Crystal	Symmetry	Case	Theory	Integrated spin magnetization in the atom's Voronoi volume [electrons]
diamond cubic Si	Fd-3m	Pt on Si's site next to interstitial C, charge -1, spin 1/2, about Cs symmetry, nucleus: Si with 4 Si at 2.34 to 2.36 Å, 3.24 Å from the atom with the most spin, mean of 2 alike	DD-PBE0 on HSE06 geometries	0.034